- V6AlSn (Pm-3), no spin: DFT-r2SCAN E<sub>form</sub> -0.12 eV per atom
- Cd<sub>15</sub>SnSe<sub>16</sub> (Im-3m): B3LYP atomic volume 24.5 Å^3/atom